First-principles data

crystal  symmetry  case  method  remark  result
TlGaSeTe  P-3m1  -  r²SCAN+rVV10  -  electronic DOS in a window of about ±0.2 eV centered on the Fermi energy 0.098 states/eV per atom
purple plague (Al2Au)  Fm-3m  (111) surface, 10.4 Å film  DFT (PBEsol)  doubtful  electronic DOS in a window of about ±0.2 eV centered on the Fermi energy 0.490 states/eV per atom
Zr2Ti2NbN5 (010)  Immm  d_slab = 6.6 Å  DFT (PBEsol)  -  electronic DOS in a window of about ±0.2 eV centered on the Fermi energy 0.370 states/eV per atom
CuGaSTe  Pm  -  r²SCAN+D3(BJ)  -  electronic DOS in a window of about ±0.2 eV centered on the Fermi energy 0.451 states/eV per atom
WMoGe2Si2  C2/m  (110) surface, 6.0 Å film  r2SCAN meta-GGA  -  electronic DOS in a window of about ±0.2 eV centered on the Fermi energy 0.608 states/eV per atom
HfTiN  Cmmm  -  DFT (PBE)  -  electronic DOS in a window of about ±0.2 eV centered on the Fermi energy 0.450 states/eV per atom
WRe  -  (010) thin film, ≈9-Å-thick layer, film plane {110} in the underlying cubic frame, outermost Re exchanged for Ru  DFT (PBE)  -  electronic DOS in a window of about ±0.2 eV centered on the Fermi energy 1.304 states/eV per atom
RuRhO4 (001)  P21/c  d_slab = 5.1 Å  DFT (PBE)  -  electronic DOS in a window of about ±0.2 eV centered on the Fermi energy 0.466 states/eV per atom
ReRh  -  (110) thin film, ≈10-Å-thick layer, film plane {100} in the underlying cubic frame, outermost Rh exchanged for Co  DFT (PBE)  -  electronic DOS in a window of about ±0.2 eV centered on the Fermi energy 1.305 states/eV per atom; spin polarization P close to the Fermi level -9.23 %; highest spin magnetic moment among all atomic sites 0.886 μ_B
NbSnS4  P2/m  -  DFT (PBE)  -  electronic DOS in a window of about ±0.2 eV centered on the Fermi energy 0.437 states/eV per atom
TlAuP2  R3m  -  r2SCAN meta-GGA  -  electronic DOS in a window of about ±0.2 eV centered on the Fermi energy 0.571 states/eV per atom; average band velocity magnitude at EF 6.239 10⁵ m/s
HfSi  P63/mmc  (11-20) surface, 3.7 Å film  DFT (PBEsol)  doubtful  electronic DOS in a window of about ±0.2 eV centered on the Fermi energy 0.466 states/eV per atom
hexagonal Ti3Sn (0001)  -  d_slab = 9.4 Å  DFT (PBEsol)  -  electronic DOS in a window of about ±0.2 eV centered on the Fermi energy 1.480 states/eV per atom
rutile vanadium dioxide (100)  -  d_slab = 4.6 Å  DFT (PBE)  -  electronic DOS in a window of about ±0.2 eV centered on the Fermi energy 0.414 states/eV per atom; spin polarization P close to the Fermi level 99.54 %; highest spin magnetic moment among all atomic sites 1.039 μ_B
Rh (rhodium)  Fm-3m  (311) slab, d_slab = 6.8 Å  BLYP  -  electronic DOS in a window of about ±0.2 eV centered on the Fermi energy 1.978 states/eV per atom
bcc iron (001)  -  d_slab = 9.9 Å  DFT (PBE)  -  electronic DOS in a window of about ±0.2 eV centered on the Fermi energy 1.115 states/eV per atom; spin polarization P close to the Fermi level -18.31 %; highest spin magnetic moment among all atomic sites 2.937 μ_B
Mo3CP2 (10-10)  R32  d_slab = 7.8 Å  DFT (PBEsol)  -  electronic DOS in a window of about ±0.2 eV centered on the Fermi energy 0.610 states/eV per atom
Sn4Ge3  C2/m  (001) surface, 18.4 Å film  r2SCAN meta-GGA  -  electronic DOS in a window of about ±0.2 eV centered on the Fermi energy 0.432 states/eV per atom
CaPd2Ge2 (100)  I4/mmm  d_slab = 8.7 Å  r2SCAN meta-GGA  -  electronic DOS in a window of about ±0.2 eV centered on the Fermi energy 0.527 states/eV per atom
Ni2SbAs (11-20)  P-6m2  d_slab = 9.4 Å  r2SCAN meta-GGA  -  electronic DOS in a window of about ±0.2 eV centered on the Fermi energy 0.565 states/eV per atom
La2Sb  I4/mmm  -  DFT (PBE)  -  electronic DOS in a window of about ±0.2 eV centered on the Fermi energy 1.368 states/eV per atom
NiGe  -  (001) film, about 9 Å thick, with Si for the outermost Ge  DFT (PBE)  doubtful  electronic DOS in a window of about ±0.2 eV centered on the Fermi energy 0.506 states/eV per atom
PtCu4 (10-11)  R-3m  d_slab = 9.0 Å  DFT-LDA  -  electronic DOS in a window of about ±0.2 eV centered on the Fermi energy 0.415 states/eV per atom
Ta3B2 (100)  P4/mbm  d_slab = 12.4 Å  DFT-LDA  -  electronic DOS in a window of about ±0.2 eV centered on the Fermi energy 0.507 states/eV per atom
TiSnSSe3  Pm  -  DFT-LDA  -  electronic DOS in a window of about ±0.2 eV centered on the Fermi energy 0.301 states/eV per atom
NbPdSi (001)  Pnma  d_slab = 11.2 Å  DFT (PBE)  -  electronic DOS in a window of about ±0.2 eV centered on the Fermi energy 0.700 states/eV per atom
TaWO4 (010)  Cmmm  d_slab = 10.6 Å  DFT (PBE)  doubtful  electronic DOS in a window of about ±0.2 eV centered on the Fermi energy 0.444 states/eV per atom
β-strontium disilicide  -  -  rev-vdW-DF2  -  electronic DOS in a window of about ±0.2 eV centered on the Fermi energy 0.291 states/eV per atom
ReSTe  R3m  freestanding sheet, 4 monolayers  DFT (PBEsol)  -  electronic DOS in a window of about ±0.2 eV centered on the Fermi energy 0.775 states/eV per atom
TaAg  P4/nmm  -  WC  -  electronic DOS in a window of about ±0.2 eV centered on the Fermi energy 0.822 states/eV per atom; average band velocity magnitude at EF 4.156 10⁵ m/s
In2BiTe3 (10-10)  P-3m1  d_slab = 11.5 Å  DFT (PBE)  doubtful  electronic DOS in a window of about ±0.2 eV centered on the Fermi energy 0.230 states/eV per atom
CuO (cupric oxide)  P42/mmc  (101) slab, d_slab = 7.6 Å  DFT (PBEsol)  -  electronic DOS in a window of about ±0.2 eV centered on the Fermi energy 0.690 states/eV per atom